Computed values

Within LAK, zinc-blende SiGe [F-43m] is found to have a mean atomic volume of 22.2 A^3/atom.